Formula	Case	Method	Remark	Result
amorphous InGaZnO4 of low density (5.53 g/cm³)	Zn atom (bonded to 4 O; 2.91 Å from the defect) at interstitial H (charge -1; as H on metal; nearest metals Zn at 1.6 Å, Zn at 1.7 Å, Zn at 2.9 Å, Zn at 3.1 Å and In at 3.3 Å)	LAK on r²SCAN geometries	such values missed their lab check; a learned potential made the glass; usually not the lowest form at this charge	nuclear quadrupole coupling constant C_Q of ⁶⁷Zn 23.0 MHz
non-crystalline In–Ga–Zn oxide with [In]:[Ga]:[Zn] = 1:3:6	Zn atom (bonded to 4 O; 2.64 Å from the defect) at interstitial H (charge +1; as a hydroxyl; nearest metals Zn at 2.4 Å, Zn at 2.5 Å, Zn at 2.5 Å, Zn at 2.6 Å and Ga at 2.8 Å)	r2SCAN	such values missed their lab check; a learned potential made the glass	nuclear quadrupole coupling constant C_Q of ⁶⁷Zn 28.5 MHz; η (EFG) 0.53
amorphous In-Ga-Zn oxide (In:Ga:Zn = 5:1:3)	Zn atom (bonded to 4 O; 2.29 Å from the defect) at interstitial H (charge +1; as a hydroxyl; nearest metals Zn at 2.3 Å, In at 2.6 Å, In at 2.7 Å, In at 2.7 Å and Zn at 3.0 Å)	LAK on r²SCAN geometries	such values missed their lab check; a learned potential made the glass; the sign means little, as η is near 1	nuclear quadrupole coupling constant C_Q of ⁶⁷Zn 16.1 MHz
non-crystalline In–Ga–Zn oxide with [In]:[Ga]:[Zn] = 2:1:3	Zn atom (bonded to 4 O at 1.92 to 2.07 Å) (the highest in coupling of 3 such), defect-free, quenched sample 2	LAK on r²SCAN geometries	such values missed their lab check; a learned potential made the glass	nuclear quadrupole coupling constant C_Q of ⁶⁷Zn 24.4 MHz
non-crystalline In–Ga–Zn oxide with [In]:[Ga]:[Zn] = 1:3:2	Zn atom (bonded to 5 O; 2.52 Å from the defect) at interstitial H (charge +1; as a hydroxyl; nearest metals Ga at 2.4 Å, Zn at 2.5 Å, Zn at 2.8 Å, Zn at 2.9 Å and Zn at 2.9 Å)	LAK on r²SCAN geometries	such values missed their lab check; a learned potential made the glass	nuclear quadrupole coupling constant C_Q of ⁶⁷Zn -5.3 MHz
non-crystalline In–Ga–Zn oxide with [In]:[Ga]:[Zn] = 1:1:2	Zn atom (bonded to 4 O; 4.00 Å from the defect) at interstitial H (charge +1; as a hydroxyl; nearest metals Zn at 2.2 Å, Zn at 2.5 Å, Zn at 2.5 Å, In at 2.7 Å and Zn at 3.1 Å)	LAK on r²SCAN geometries	such values missed their lab check; a learned potential made the glass	nuclear quadrupole coupling constant C_Q of ⁶⁷Zn 20.6 MHz
a-Ga-Zn-O (cation ratio Ga:Zn = 5:1)	Zn atom (bonded to 4 O; 2.84 Å from the defect) at interstitial H (charge +1; as a hydroxyl; nearest metals Zn at 2.4 Å, Ga at 2.6 Å, Ga at 2.6 Å, Zn at 2.8 Å and Zn at 2.8 Å)	HSE06 on r²SCAN geometries	such values missed their lab check; a learned potential made the glass	nuclear quadrupole coupling constant C_Q of ⁶⁷Zn 18.1 MHz
non-crystalline In–Ga–Zn oxide with [In]:[Ga]:[Zn] = 5:1:6	Zn atom (neighbours O at 1.94, 1.99 and 2.14 Å; H at 1.58 Å; nearest metal Zn at 2.77 Å; 1.58 Å from the defect) at an O vacancy holding one H (charge -1; as H on metal; the missing O was bonded to 2 In and 2 Zn; nearest metals Zn at 1.8 Å, In at 2.0 Å, Zn at 2.3 Å, In at 2.7 Å and In at 3.7 Å)	r2SCAN	such values missed their lab check; a learned potential made the glass; it may ionize in a larger cell; metals trap two of the electrons, and in HSE06 such forms are almost never as stable as charge +1	nuclear quadrupole coupling constant C_Q of ⁶⁷Zn 24.1 MHz; η (EFG) 0.65
a-In-Zn-O (cation ratio In:Zn = 1:3)	Zn atom (bonded to 4 O; 3.33 Å from the defect) at interstitial H (charge -1; as a hydroxyl; nearest metals Zn at 2.6 Å, In at 2.7 Å, In at 2.8 Å, Zn at 2.9 Å and Zn at 2.9 Å)	HSE06 on r²SCAN geometries	such values missed their lab check; a learned potential made the glass; it may ionize in a larger cell; metals trap two of the electrons, and in HSE06 such forms are almost never as stable as charge +1	nuclear quadrupole coupling constant C_Q of ⁶⁷Zn 23.2 MHz
a-Ga-Zn-O (cation ratio Ga:Zn = 1:2)	Zn atom (bonded to 4 O; 3.10 Å from the defect) at interstitial H (charge -1; as H on metal; nearest metals Zn at 1.7 Å, Zn at 1.7 Å, Zn at 2.8 Å, Ga at 2.8 Å and Zn at 3.1 Å)	r2SCAN	such values missed their lab check; a learned potential made the glass; usually not the lowest form at this charge	nuclear quadrupole coupling constant C_Q of ⁶⁷Zn -24.1 MHz; η (EFG) 0.73
a-In-Zn-O (cation ratio In:Zn = 2:1)	Zn atom (bonded to 4 O; 2.94 Å from the defect) at an O vacancy holding one H (charge -1; as H on metal; the missing O was bonded to 3 In and 1 Zn; nearest metals Zn at 1.8 Å, In at 1.8 Å, In at 2.2 Å, Zn at 2.9 Å and In at 3.2 Å)	LAK on r²SCAN geometries	such values missed their lab check; a learned potential made the glass; it may ionize in a larger cell; metals trap two of the electrons, and in HSE06 such forms are almost never as stable as charge +1	nuclear quadrupole coupling constant C_Q of ⁶⁷Zn 22.0 MHz
non-crystalline In–Ga–Zn oxide with [In]:[Ga]:[Zn] = 1:1:4	Zn atom (bonded to 3 O and 1 H; to 4 O without the defect; 1.74 Å from the defect) at an O vacancy holding one H (charge -1; as H on metal; the missing O was bonded to 1 Ga and 2 Zn; nearest metals Ga at 1.9 Å, Zn at 2.0 Å, Zn at 2.5 Å, Zn at 3.5 Å and Zn at 3.6 Å)	r2SCAN	such values missed their lab check; a learned potential made the glass; metals trap two of the electrons, and in HSE06 such forms are almost never as stable as charge +1; includes a lasting rearrangement of the glass	nuclear quadrupole coupling constant C_Q of ⁶⁷Zn 16.2 MHz; η (EFG) 0.69
a-In-Zn-O (cation ratio In:Zn = 1:5)	Zn atom (bonded to 4 O at 1.93 to 2.06 Å), defect-free, quenched sample 1	r2SCAN	such values missed their lab check; a learned potential made the glass	nuclear quadrupole coupling constant C_Q of ⁶⁷Zn 8.2 MHz; η (EFG) 0.43
a-Ga-Zn-O (cation ratio Ga:Zn = 1:5)	Zn atom (bonded to 4 O; 3.74 Å from the defect) at interstitial H (charge -1; as a hydroxyl; nearest metals Zn at 2.4 Å, Zn at 2.4 Å, Zn at 2.6 Å, Zn at 2.6 Å and Zn at 2.7 Å)	HSE06 on r²SCAN geometries	such values missed their lab check; a learned potential made the glass; metals trap two of the electrons, and in HSE06 such forms are almost never as stable as charge +1; includes a lasting rearrangement of the glass; the sign means little, as η is near 1	nuclear quadrupole coupling constant C_Q of ⁶⁷Zn -23.6 MHz
non-crystalline In–Ga–Zn oxide with [In]:[Ga]:[Zn] = 3:1:2	Zn atom (bonded to 5 O; 3.30 Å from the defect) at interstitial H (charge -1; as H on metal; nearest metals Ga at 1.6 Å, In at 2.2 Å, Zn at 3.2 Å, Zn at 3.3 Å and Zn at 3.3 Å)	LAK on r²SCAN geometries	such values missed their lab check; a learned potential made the glass; usually not the lowest form at this charge; the sign means little, as η is near 1	nuclear quadrupole coupling constant C_Q of ⁶⁷Zn -10.3 MHz
non-crystalline In–Ga–Zn oxide with [In]:[Ga]:[Zn] = 2:1:2	Zn atom (bonded to 4 O; 2.47 Å from the defect) at interstitial H (charge -1; as H on metal; nearest metals Zn at 1.6 Å, In at 2.1 Å, Zn at 2.5 Å, Ga at 2.5 Å and Zn at 3.2 Å)	HSE06 on r²SCAN geometries	such values missed their lab check; a learned potential made the glass; usually not the lowest form at this charge; includes a lasting rearrangement of the glass	nuclear quadrupole coupling constant C_Q of ⁶⁷Zn -13.8 MHz